First-principles data

According to ωB97M-V//ωB97X-D3(BJ), the gas-phase silylation Ir(EtCp)(CO)2 + SiH4 → Ir(SiH3)(CO)2 + EtCpH (EtCpH: 1-ethylcyclopentadiene) (remark: not checked against measurements) has a reaction enthalpy at 298 K of 154.1 kJ/mol, a Gibbs energy of reaction at 100 °C and 1 bar of 134.0 kJ/mol, a Gibbs energy of reaction at 200 °C and 1 bar of 128.5 kJ/mol, a Gibbs energy of reaction at 300 °C and 1 bar of 123.0 kJ/mol and a Gibbs energy of reaction at 400 °C and 1 bar of 117.6 kJ/mol.
At the PBE0-D3(BJ)//ωB97X-D3(BJ) level, the homogeneous gas-phase protolytic reaction between SiHCl3 and CH3C(O)OH producing SiHCl2OC(CH3)(O) and HCl shows a reaction enthalpy at 298 K of 5.7 kJ/mol.